Computed values

compound; symmetry; system; theory; wire-grid extinction ratio at 365 nm [dB]; wire-grid transmittance at 365 nm [%]
Y₂IrSn₂; C2/m, no. 12; -; Meep, on r²SCAN; 26.3; 65
Cu3Au-type MgPt₃; -; -; Meep, on r²SCAN; 25.2; 68
VFeCoGa; F-43m; -; Meep, on r²SCAN; 33.5; 68
AgCdCr₄Se₈; F4̄3m, no. 216; -; Meep, on r²SCAN; 22.3; 68
Sr₃Bi₂Nb₃O₁₄; P1̄, no. 2; -; Meep, on r²SCAN with the gap of HSE06; 1.6; 91
GdAgSb2; P4/nmm; gap: HSE06, wavelength: 365, period: 100, width: 30, height: 150; Meep, on r²SCAN; 32.9; 65
ordered In₀.₇₅Al₀.₂₅As; P4̄3m, no. 215; -; Meep, on r²SCAN+rVV10 with the gap of HSE06; 23.9; 68
Hf₆Zr₃N; Cmc2₁, no. 36; -; Meep, on r²SCAN; 26.9; 67
cuprite-type silver oxide; -; -; Meep, on r²SCAN with the gap of HSE06; 3.0; 92
LuHfN₂; R3̄m, no. 166; -; Meep, on r²SCAN; 6.0; 78
Sm-type yttrium; -; -; Meep, on r²SCAN; 22.7; 67
MgCr₂Se₄; Fd3̄m, no. 227; -; Meep, on r²SCAN with the gap of HSE06; 19.6; 70
Sc₃As₂Te; C2/m, no. 12; -; Meep, on r²SCAN; 28.3; 65
BaBiSb; P2₁/m, no. 11; -; Meep, on r²SCAN; 25.6; 65
beta-iron(II) molybdate; C2/m, no. 12; -; Meep, on r²SCAN+U with the gap of HSE06; 2.2; 90
trimanganese silicide; I4/mmm, no. 139; -; Meep, on r²SCAN; 36.1; 65